DFT results

* Al(C2H5)3 adsorbed on Al/Ni-terminated NiAl(110) precovered with 4.3 CO per nm², 0.94 nm² cell: optB88-vdW//rev-vdW-DF2 (remark: the same calculation in rev-vdW-DF2 missed its lab check on clean surfaces; it may split as it lands) adsorption energy (negative if bound) -1.26 eV, change in adsorption energy from the clean surface (positive if weaker) -0.01 eV
* selenium-doped InP (F-43m) with a dopant concentration of 6.1×10²⁰ atoms/cm³ (3.12% of the phosphorus replaced), periodic array of neutral dopants, at the undoped r2SCAN+rVV10 lattice, no spin-orbit coupling: HSE06 on r²SCAN geometries (remark: not checked against measurements) Fermi level above the conduction band edge (undoped host with as many electrons in rigid bands) 0.979 eV, density of states at the Fermi level (undoped host with as many electrons in rigid bands) 3.7e+21 per eV per cm³
* gas-phase dissociative ionization e⁻ + BMeCl → BMe⁺ + Cl + 2 e⁻: CCSD(T)//ωB97X-D3(BJ) (remark: not checked against measurements) thermochemical threshold energy at 0 K 12.79 eV
* alpha-Al2O3 in R-3c, P on Al's site, net spin 1 μB at charge +1 and 0 μB at charge 0: DFT-r2SCAN (remark: one charge is never the lowest (negative U); this method missed its lab check) transition level above valence band (+1/0) 3.68 eV, transition level below conduction band (+1/0) 3.47 eV
* gas-phase ion-pair formation e⁻ + SnMe2(NMe2) → SnMe(NMe2)⁺ + CH3⁻ + e⁻: B2GP-PLYP-D3(BJ)//ωB97X-D3(BJ) (remark: not checked against measurements) thermochemical threshold energy at 0 K 8.68 eV
* a (001) superlattice of perovskite SrTiO3 and SrZrO3, 1 and 1 cation planes in turn, stress-free, space group Pc: DFT-PBEsol (remark: not checked against measurements) lowest zone-center optical phonon (40-atom cell, no LO-TO splitting) 31 cm-1, highest zone-center optical phonon (40-atom cell, no LO-TO splitting) 805 cm-1
* unpassivated germanium (100) in the p(2×2) tilted-dimer structure, C atom (bonded to 2 C and N) of intact adsorbed aniline, coverage 0.78 per nm²: r²SCAN ΔSCF on r²SCAN+rVV10 geometries (remark: not checked against measurements; less sure, as electrons probably drifted into a level that the hole pulls down) core-level C 1s binding-energy shift (relative to C bonded to N and 2 C in gaseous aniline) -0.19 eV, final-state (screening) part of the C 1s shift (relative to C bonded to N and 2 C in gaseous aniline) -1.92 eV
* amorphous Ga2O3, O atom (bonded to 3 Ga; 1.85 Å from the defect) at interstitial H (charge -1; as a hydroxyl; nearest metals Ga at 2.4 Å, Ga at 2.5 Å, Ga at 2.5 Å, Ga at 2.6 Å and Ga at 2.9 Å): HSE06 on r²SCAN geometries (remark: such values missed their lab check; a learned potential made the glass; metals trap two of the electrons, and in HSE06 such forms are almost never as stable as charge +1) quadrupole coupling C_Q of ¹⁷O 4.35 MHz